Calculated properties

Within LAK on r²SCAN+rVV10 geometries, 2H-MoSe2 (P63/mmc) with V on 12.5% of the Mo sites (2.0×10²¹ cm⁻³) (bulk layered crystal, periodic array of neutral dopants, at the undoped r2SCAN+rVV10 lattice, no spin-orbit coupling) (remark: not checked against measurements) is found to have an energy of the conduction valley at 0.25 of the way from K to H relative to the band edge (undoped host) of 0.172 eV, a change on doping in the energy of the conduction valley at 0.25 of the way from K to H relative to the band edge of -0.054 eV, a depth of the valence valley at K below the valence band edge (undoped host) of 0.315 eV and a change on doping in the depth of the valence valley at K below the valence band edge of 0.078 eV.
Within TASK on r²SCAN+rVV10 geometries, MoSe2 (2H polytype, P63/mmc) containing 5.0×10²⁰ As atoms per cm³ on 1.56% of its Se lattice sites (bulk layered crystal, periodic array of neutral dopants, at the undoped r2SCAN+rVV10 lattice, no spin-orbit coupling) (remark: not checked against measurements) is found to have an energy of the conduction valley at 0.25 of the way from K to H relative to the band edge (undoped host) of 0.033 eV, a change on doping in the energy of the conduction valley at 0.25 of the way from K to H relative to the band edge of -0.001 eV, a depth of the valence valley at K below the valence band edge (undoped host) of 0.330 eV and a change on doping in the depth of the valence valley at K below the valence band edge of -0.034 eV.
Within r²SCAN on r²SCAN+rVV10 geometries, 2H-WSe2 (P63/mmc) with As on 1.56% of the Se sites (5.0×10²⁰ cm⁻³) (bulk layered crystal, periodic array of neutral dopants, at the undoped r2SCAN+rVV10 lattice, no spin-orbit coupling) (remark: not checked against measurements) is found to have an energy of the conduction valley at 0.25 of the way from K to H relative to the band edge (undoped host) of 0.255 eV, a change on doping in the energy of the conduction valley at 0.25 of the way from K to H relative to the band edge of -0.004 eV, a depth of the valence valley at K below the valence band edge (undoped host) of 0.225 eV and a change on doping in the depth of the valence valley at K below the valence band edge of -0.024 eV.
2H-WS2 (P63/mmc) with Cl on 6.25% of the S sites (2.3×10²¹ cm⁻³) (bulk layered crystal, periodic array of neutral dopants, at the undoped r2SCAN+rVV10 lattice, no spin-orbit coupling) was studied in TASK on r²SCAN+rVV10 geometries (remark: not checked against measurements; its carriers are neither clearly free nor bound), where its energy of the conduction valley at 0.25 of the way from K to H relative to the band edge (undoped host) equals 0.022 eV.
Within r²SCAN on r²SCAN+rVV10 geometries, WSe2 (2H polytype, P63/mmc) containing 6.7×10²⁰ Nb atoms per cm³ on 4.17% of its W lattice sites (bulk layered crystal, periodic array of neutral dopants, at the undoped r2SCAN+rVV10 lattice, no spin-orbit coupling) (remark: not checked against measurements) is found to have an energy of the conduction valley at 0.25 of the way from K to H relative to the band edge (undoped host) of 0.255 eV, a change on doping in the energy of the conduction valley at 0.25 of the way from K to H relative to the band edge of 0.021 eV, a depth of the valence valley at K below the valence band edge (undoped host) of 0.225 eV and a change on doping in the depth of the valence valley at K below the valence band edge of -0.042 eV.
Within TASK on r²SCAN+rVV10 geometries, WS2 (2H polytype, P63/mmc) containing 5.7×10²⁰ P atoms per cm³ on 1.56% of its S lattice sites (bulk layered crystal, periodic array of neutral dopants, at the undoped r2SCAN+rVV10 lattice, no spin-orbit coupling) (remark: not checked against measurements) is found to have an energy of the conduction valley at 0.25 of the way from K to H relative to the band edge (undoped host) of 0.022 eV and a change on doping in the energy of the conduction valley at 0.25 of the way from K to H relative to the band edge of 0.005 eV.
Within TASK on r²SCAN+rVV10 geometries, 2H-WS2:P (P63/mmc, 6.25% S-site substitution, [P] = 2.3×10²¹ cm⁻³) (bulk layered crystal, periodic array of neutral dopants, at the undoped r2SCAN+rVV10 lattice, no spin-orbit coupling) (remark: not checked against measurements) is found to have an energy of the conduction valley at 0.25 of the way from K to H relative to the band edge (undoped host) of 0.022 eV and a change on doping in the energy of the conduction valley at 0.25 of the way from K to H relative to the band edge of 0.034 eV.
Within TASK on r²SCAN+rVV10 geometries, MoSe2 (2H polytype, P63/mmc) containing 3.2×10²⁰ Ta atoms per cm³ on 2% of its Mo lattice sites (bulk layered crystal, periodic array of neutral dopants, at the undoped r2SCAN+rVV10 lattice, no spin-orbit coupling) (remark: not checked against measurements) is found to have an energy of the conduction valley at 0.25 of the way from K to H relative to the band edge (undoped host) of 0.032 eV, a change on doping in the energy of the conduction valley at 0.25 of the way from K to H relative to the band edge of 0.006 eV, a depth of the valence valley at K below the valence band edge (undoped host) of 0.330 eV and a change on doping in the depth of the valence valley at K below the valence band edge of -0.044 eV.
Within LAK on r²SCAN+rVV10 geometries, WSe2 (2H polytype, P63/mmc) containing 5.0×10²⁰ Ta atoms per cm³ on 3.12% of its W lattice sites (bulk layered crystal, periodic array of neutral dopants, at the undoped r2SCAN+rVV10 lattice, no spin-orbit coupling) (remark: not checked against measurements) is found to have an energy of the conduction valley at 0.25 of the way from K to H relative to the band edge (undoped host) of 0.263 eV, a change on doping in the energy of the conduction valley at 0.25 of the way from K to H relative to the band edge of 0.014 eV, a depth of the valence valley at K below the valence band edge (undoped host) of 0.223 eV and a change on doping in the depth of the valence valley at K below the valence band edge of -0.033 eV.
MoSe2 (2H polytype, P63/mmc) containing 5.0×10²⁰ Re atoms per cm³ on 3.12% of its Mo lattice sites (bulk layered crystal, periodic array of neutral dopants, at the undoped r2SCAN+rVV10 lattice, no spin-orbit coupling) was studied in r²SCAN on r²SCAN+rVV10 geometries (remark: not checked against measurements), where its energy of the conduction valley at 0.25 of the way from K to H relative to the band edge (undoped host) equals 0.179 eV, its change on doping in the energy of the conduction valley at 0.25 of the way from K to H relative to the band edge equals 0.016 eV, its depth of the valence valley at K below the valence band edge (undoped host) equals 0.323 eV and its change on doping in the depth of the valence valley at K below the valence band edge equals -0.004 eV.
Within LAK on r²SCAN+rVV10 geometries, 2H-MoSe2 (P63/mmc) with Br on 6.25% of the Se sites (2.0×10²¹ cm⁻³) (bulk layered crystal, periodic array of neutral dopants, at the undoped r2SCAN+rVV10 lattice, no spin-orbit coupling) (remark: not checked against measurements; its carriers are neither clearly free nor bound) is found to have an energy of the conduction valley at 0.25 of the way from K to H relative to the band edge (undoped host) of 0.172 eV, a depth of the valence valley at K below the valence band edge (undoped host) of 0.315 eV and a change on doping in the depth of the valence valley at K below the valence band edge of -0.040 eV.
2H-MoSe2 (P63/mmc) with Br on 1.56% of the Se sites (5.0×10²⁰ cm⁻³) (bulk layered crystal, periodic array of neutral dopants, at the undoped r2SCAN+rVV10 lattice, no spin-orbit coupling) was studied in TASK on r²SCAN+rVV10 geometries (remark: not checked against measurements; its carriers are neither clearly free nor bound), where its energy of the conduction valley at 0.25 of the way from K to H relative to the band edge (undoped host) equals 0.033 eV, its depth of the valence valley at K below the valence band edge (undoped host) equals 0.330 eV and its change on doping in the depth of the valence valley at K below the valence band edge equals -0.010 eV.
Within LAK on r²SCAN+rVV10 geometries, WSe2 (2H polytype, P63/mmc) containing 6.7×10²⁰ Ta atoms per cm³ on 4.17% of its W lattice sites (bulk layered crystal, periodic array of neutral dopants, at the undoped r2SCAN+rVV10 lattice, no spin-orbit coupling) (remark: not checked against measurements) is found to have an energy of the conduction valley at 0.25 of the way from K to H relative to the band edge (undoped host) of 0.262 eV, a change on doping in the energy of the conduction valley at 0.25 of the way from K to H relative to the band edge of 0.021 eV, a depth of the valence valley at K below the valence band edge (undoped host) of 0.222 eV and a change on doping in the depth of the valence valley at K below the valence band edge of -0.040 eV.
Within r²SCAN on r²SCAN+rVV10 geometries, MoSe2 (2H polytype, P63/mmc) containing 6.7×10²⁰ Ta atoms per cm³ on 4.17% of its Mo lattice sites (bulk layered crystal, periodic array of neutral dopants, at the undoped r2SCAN+rVV10 lattice, no spin-orbit coupling) (remark: not checked against measurements) is found to have an energy of the conduction valley at 0.25 of the way from K to H relative to the band edge (undoped host) of 0.179 eV, a change on doping in the energy of the conduction valley at 0.25 of the way from K to H relative to the band edge of 0.011 eV, a depth of the valence valley at K below the valence band edge (undoped host) of 0.323 eV and a change on doping in the depth of the valence valley at K below the valence band edge of -0.072 eV.
2H-WS2 (P63/mmc) with As on 6.25% of the S sites (2.3×10²¹ cm⁻³) (bulk layered crystal, periodic array of neutral dopants, at the undoped r2SCAN+rVV10 lattice, no spin-orbit coupling) was studied in TASK on r²SCAN+rVV10 geometries (remark: not checked against measurements), where its energy of the conduction valley at 0.25 of the way from K to H relative to the band edge (undoped host) equals 0.022 eV.
Within r²SCAN on r²SCAN+rVV10 geometries, WS2 (2H polytype, P63/mmc) containing 7.7×10²⁰ As atoms per cm³ on 2.08% of its S lattice sites (bulk layered crystal, periodic array of neutral dopants, at the undoped r2SCAN+rVV10 lattice, no spin-orbit coupling) (remark: not checked against measurements) is found to have an energy of the conduction valley at 0.25 of the way from K to H relative to the band edge (undoped host) of 0.168 eV and a change on doping in the energy of the conduction valley at 0.25 of the way from K to H relative to the band edge of 0.019 eV.